Simulation summary

When a neutral Mn vacancy defect in MnGa$_{6}$ in Cmcm (28 atoms per supercell) is calculated with hybrid DFT (HSE06), the density of states within about 0.4 eV of the Fermi energy is 0.336 states/eV per atom, the spin polarization near the Fermi level is -12.40 %, the total spin moment m$_{s}$ of the cell is 8.73 μB and the max. atomic spin moment m$_{s}$ is 3.373 μB.
We ran DFT (r2SCAN) on a (100)-oriented surface of SrMg$_{2}$SnSi in I4mm (4.6 Å thin film) and found that its ⟨d$_{NN}$⟩ is 2.767 angstrom, its film thickness t from the outermost nuclear positions is 2.477 angstrom and its minimum atomic pair distance r$_{min}$ is 2.645 angstrom.
When a Ru-for-Sc substitution in rocksalt ScN (1/16 substitution) is calculated with DFT (LDA), the total spin moment m$_{s}$ of the cell is 1 μB and the max. atomic spin moment m$_{s}$ is 0.516 μB.
We ran DFT (PBEsol) on a (11$\bar{2}$0)-oriented surface of In$_{4}$AlP$_{4}$Sb in Cm (6.3 Å thin film) and found that its surface formation energy is 0.62 J/m2.
We ran PET-OMAD-S (machine-learned potential) on VMo$_{3}$Ge$_{8}$ in Immm and found that its volume per atom is 14.7 Å3/atom.
When a neutral native S interstitial in BaLaCuS$_{2}$Se in Cmcm (36 atoms per supercell) is calculated with DFT (r2SCAN), the maximum change in position of a host atom is 0.457 angstrom.
We ran RS-DDH on a Cu-for-Mn substitution in betaII-Li$_{2}$MnSiO$_{4}$ (1/4 substitution) (remark: doubtful) and found that its theoretical largest eigenvalue gap in the neighborhood of the Fermi level is 3.353 eV.
When Li$_{2}$BaCaBi$_{2}$ in C2/m is calculated with MS-PBEl, the volume per atom is 29.9 Å3/atom.
When a film with its surfaces parallel to the (11$\bar{2}$0) planes of BaSr$_{2}$Cu (approximately 9 Å thick, indexed in the unit cell of the ordered structure) is calculated with rev-vdW-DF2, the density of states within about 0.2 eV of the Fermi energy is 1.199 states/eV per atom.
When the (100) surface of KNa2VSe4 in I-42m (7.5 Å film) is calculated with DFT (PBEsol), the surface formation energy is 0.17 J/m2.
When a N-for-O substitution (2-fold site) in BiO$_{2}$ in Pnna (1/32 substitution) is calculated with DFT (r2SCAN), the lattice constant a is 5.766 angstrom, the lattice parameter b is 12.10 angstrom, the lattice constant c is 5.115 angstrom, the ⟨d$_{NN}$⟩ (dopant site, 2-fold coordination) is 2.203 angstrom and the relative change in volume per atom is -0.134 %.
We ran PET-OMAD-S (machine-learned potential) on a Sn-for-Bi substitution (9-fold site) in Sr$_{5}$Bi$_{3}$O in Fmmm (1/12 substitution) and found that its substitutional energy is 0.53 eV.
When the (101) surface of Ba2La4Sb3O2 in I4/mmm (4.8 Å film) is calculated with DFT (r2SCAN), the ⟨d$_{NN}$⟩ is 2.728 angstrom, the film thickness t from the outermost nuclear positions is 4.101 angstrom and the minimum atomic pair distance r$_{min}$ is 2.186 angstrom.
We ran DFT (PBEsol) on Ti12Cu3Ni in I4/mmm and found that its K$_{0}$ is 133 GPa.
When MnNi$_{5}$ in Fmmm is calculated with DFT (PBEsol) (remark: doubtful: it relaxed to a cell whose proportions differ from the given one's by over 8%), the density of states within about 0.4 eV of the Fermi energy is 1.371 states/eV per atom, the spin polarization near the Fermi level is -42.50 % and the max. atomic spin moment m$_{s}$ is 2.700 μB.
We ran PET-MAD-S 1.6 (machine-learned potential) on HfPt$_{2}$Cu in I4/mmm and found that its elastic stiffness c44 is 78.80 GPa, its Poisson's ratio (Voigt–Reuss–Hill average) is 0.331, its polycrystalline longitudinal sound velocity is 3.998 km/s, its transverse acoustic velocity v$_{T}$ in polycrystalline form is 2.011 km/s and its Θ$_{D}$ (elastic) is 269.8 K.
We ran DFT (PBEsol) on Pt$_{4}$ZnAl$_{3}$ in I4/mmm and found that its density of states within about 0.2 eV of the Fermi energy is 0.362 states/eV per atom.
We ran DFT (LDA) on a neutral Pb vacancy defect (site 2 of 3) in MgPb$_{3}$Se$_{2}$Te$_{2}$ in R3m (32 atoms per supercell) and found that its theoretical largest eigenvalue gap in the neighborhood of the Fermi level is 0.703 eV and its theoretical highest occupied to lowest unoccupied eigenvalue gap is 0.000 eV.
When a neutral F interstitial defect in TaSn$_{2}$SSe$_{5}$ in Cm (supercell size: 27 atoms, reference: pure elements) is calculated with rev-vdW-DF2 (remark: doubtful: it includes the strain energy of another functional's geometry), the defect formation energy is -1.71 eV.
We ran DFT (r2SCAN) on a neutral Zn vacancy defect in Zn$_{2}$TiO$_{4}$ in Fd$\bar{3}$m (28 atoms per supercell) and found that its average nearest-neighbor outward relaxation at the defect site is 0.139 angstrom and its maximum change in position of a host atom is 0.180 angstrom.
When TiNb$_{4}$Mo$_{5}$ in P4/mmm is calculated with HISS, the density of states within about 0.2 eV of the Fermi energy is 0.762 states/eV per atom.
We ran MACE-MPA-0 (machine-learned potential) on the (001) surface of Ti2ZnO in Cmcm (10.3 Å film) and found that its surface formation energy is 1.28 J/m2.
When the (010) surface of TiSi in Cmmm (10.3 Å film) is calculated with DFT (PBEsol), the density of states within about 0.2 eV of the Fermi energy is 0.740 states/eV per atom.
We ran HSEsol on a neutral H interstitial defect in La$_{3}$GeN in C2/m (30 atoms per supercell) and found that its density of states within about 0.4 eV of the Fermi energy is 0.550 states/eV per atom.